compound; symmetry; system; measured; method; remark; result
PdGaO2; R-3m; -; -; vdW-DF-cx; -; electronic density of states near the Fermi level (within about 0.4 eV) 0.186 states/eV per atom
Ti2NbAlC2; P63mc; -; -; r2SCAN+SOC; -; electronic density of states near the Fermi level (within about 0.4 eV) 0.325 states/eV per atom
BaRa3Pd2O6; C2; -; -; GAM; -; electronic density of states near the Fermi level (within about 0.4 eV) 0.312 states/eV per atom
BaSr2ZrAl2O9; P-3m1; +0.5% biaxial strain in the (0001) plane; -; DFT (r2SCAN); -; "electronic density of states near the Fermi level (within about 0.4 eV) 0.620 states/eV per atom; E_strain 0.613 meV atom⁻¹; average in-plane stress (tensile positive) 1.541 GPa"
Cs4CdHgBr2; Amm2; -; -; DFT (PBEsol); -; "electronic density of states near the Fermi level (within about 0.4 eV) 0.407 states/eV per atom; shear modulus (VRH average) 3.88 GPa; isotropic Young's modulus in the Voigt–Reuss–Hill (VRH) scheme 10.05 GPa; maximum zone-centre vibrational frequency of the computational cell 108.1 1/cm; ΔE_mix vs. Cmcm Cs2HgBr and Cmcm Cs2CdBr -2.076 meV atom⁻¹; Hill-averaged Poisson ratio 0.294"
HfW2N3; R32; -; -; DFT (LDA); -; electronic density of states near the Fermi level (within about 0.4 eV) 0.354 states/eV per atom
NbW2Mo9; Immm; +0.75% equibiaxial strain in (010); -; hybrid DFT (HSE06); -; "electronic density of states near the Fermi level (within about 0.4 eV) 0.431 states/eV per atom; E_strain 2.660 meV atom⁻¹; average in-plane stress (tensile positive) 3.472 GPa"
W4AlC; I422; -; -; DFT (PBEsol); -; "electronic density of states near the Fermi level (within about 0.4 eV) 0.596 states/eV per atom; maximum zone-centre vibrational frequency of the computational cell 529.5 1/cm"
Ca2SnBi; P4/mmm; -; -; hybrid DFT (HSE06); -; electronic density of states near the Fermi level (within about 0.4 eV) 0.361 states/eV per atom
Ta2V4C3N3; P3m1; same cell size and shape as Ta2Nb4C3N3; -; hybrid DFT (HSE06); -; electronic density of states near the Fermi level (within about 0.4 eV) 0.446 states/eV per atom
Au3Ga3S3Te2Se; P31m; -; -; DFT (r2SCAN); -; electronic density of states near the Fermi level (within about 0.4 eV) 0.346 states/eV per atom
B2 RuGa; Pm-3m; -; -; DFT (r2SCAN); -; "electronic density of states near the Fermi level (within about 0.4 eV) 0.802 states/eV per atom; shear modulus (VRH average) 104.5 GPa; isotropic Young's modulus in the Voigt–Reuss–Hill (VRH) scheme 272.0 GPa; stiffness matrix element C11 334.1 GPa; stiffness matrix element C12 174.7 GPa; stiffness matrix element C44 125.4 GPa"
SrPt4O8; R-3m; -; -; DFT (r2SCAN); -; electronic density of states near the Fermi level (within about 0.4 eV) 0.668 states/eV per atom
L10 MnPd; -; uniaxial strain ∥ [001]: +2%; unstrained MnPd (CuAuI type, P4/mmm): ordered moment = 4.4 μB (for Mn, 298 K, neutron diffraction); DFT (LDA); -; "electronic density of states near the Fermi level (within about 0.4 eV) 0.539 states/eV per atom; highest spin moment of any atom 3.590 μ_B"
LaBi2As; C2/m; -; -; SOGGA11; -; electronic density of states near the Fermi level (within about 0.4 eV) 0.560 states/eV per atom
CuAgGaAlO4; I-4; -; -; GAM; -; electronic density of states near the Fermi level (within about 0.4 eV) 0.611 states/eV per atom
Fe3Ni3SbAs2; P-62m; -; -; r2SCAN+rVV10; not the ground state; "electronic density of states near the Fermi level (within about 0.4 eV) 0.592 states/eV per atom; spin polarisation in the vicinity of the Fermi level -28.26 %; highest spin moment of any atom 2.913 μ_B"
MoWS6; C2/m; -; -; DFT (PBEsol); -; "electronic density of states near the Fermi level (within about 0.4 eV) 0.570 states/eV per atom; shear modulus (VRH average) 50.20 GPa; isotropic Young's modulus in the Voigt–Reuss–Hill (VRH) scheme 125.9 GPa; maximum zone-centre vibrational frequency of the computational cell 479.4 1/cm; Hill-averaged Poisson ratio 0.254; polycrystalline longitudinal sound velocity 5.385 km/s"
TiZr2N3; P63/mmc; -; -; DFT (r2SCAN); -; electronic density of states near the Fermi level (within about 0.4 eV) 0.469 states/eV per atom
Ba2Sr2Mg4Si3Ge; I4mm; -; -; hybrid DFT (HSE06); -; "electronic density of states near the Fermi level (within about 0.4 eV) 0.070 states/eV per atom; ΔE_mix vs. P4mm BaSrMg2Si2 and P4mm BaSrMg2Ge2 -0.335 meV atom⁻¹"
Rh2IrCu3; Amm2; -; -; DFT (PBEsol); -; "electronic density of states near the Fermi level (within about 0.4 eV) 1.109 states/eV per atom; maximum zone-centre vibrational frequency of the computational cell 261.5 1/cm"
YZr2Rh2Pt; I4/mmm; -; -; rev-vdW-DF2; -; electronic density of states near the Fermi level (within about 0.4 eV) 0.782 states/eV per atom
AuCd-type NbPt; -; -; -; DFT (PBEsol); -; electronic density of states near the Fermi level (within about 0.4 eV) 0.803 states/eV per atom
RuRh2Ga3; P4/mmm; -; -; DFT (r2SCAN); -; electronic density of states near the Fermi level (within about 0.4 eV) 0.294 states/eV per atom
lithium auride; P4/nmm; 2/2 SL; -; DFT (PBEsol); -; electronic density of states near the Fermi level (within about 0.4 eV) 0.207 states/eV per atom
AlSnSeS; Ima2; -; -; TM; -; "electronic density of states near the Fermi level (within about 0.4 eV) 0.298 states/eV per atom; ΔE_mix vs. I4/mcm AlSnS2 and I4/mcm AlSnSe2 -2.003 meV atom⁻¹"
CrFeCoGaC; Pmmm; -; -; DFT (r2SCAN); -; "electronic density of states near the Fermi level (within about 0.4 eV) 0.634 states/eV per atom; spin polarisation in the vicinity of the Fermi level -34.61 %; maximum zone-centre vibrational frequency of the computational cell 709.1 1/cm; highest spin moment of any atom 1.953 μ_B; ΔE_mix vs. P4/mmm CrCo2GaC and P4/mmm CrFe2GaC 1.784 meV atom⁻¹"
Ti2NiPd2; Cm; -; -; AM05; -; electronic density of states near the Fermi level (within about 0.4 eV) 0.931 states/eV per atom
ScIn2Te2S2; Cm; -; -; hybrid DFT (HSE06); -; "electronic density of states near the Fermi level (within about 0.4 eV) 0.243 states/eV per atom; ΔE_mix vs. C2/m Sc3Te2S2 and C2/m In3Te2S2 23.59 meV atom⁻¹"
Ti2Pt2S3Se5; Pm; uniaxial strain ∥ [001]: +1.5%; -; optB86b-vdW; -; electronic density of states near the Fermi level (within about 0.4 eV) 0.304 states/eV per atom
Sc2PdZn; Immm; -; -; HISS; -; electronic density of states near the Fermi level (within about 0.4 eV) 0.461 states/eV per atom
Y6CrIn2N3; C2/m; -; -; AM05; -; "electronic density of states near the Fermi level (within about 0.4 eV) 0.611 states/eV per atom; spin polarisation in the vicinity of the Fermi level 8.46 %; highest spin moment of any atom 3.768 μ_B"